Simulation summary

C40 TaSi2(0001) / 4 atomic planes of hcp Ru(0001) / C40 TaSi2(0001) junction, stack given from the bottom up, 1/3/1 in-plane cell matching, maximum strain 1.3%, parallel close-packed rows by DFT-PBEsol (remark: the same calculation in r2SCAN missed its lab check; an idealized interface; a layer is distorted or partly rebuilt; a lower structure may exist) => work of adhesion (between the lower TaSi2 and the Ru) 5.40 J/m²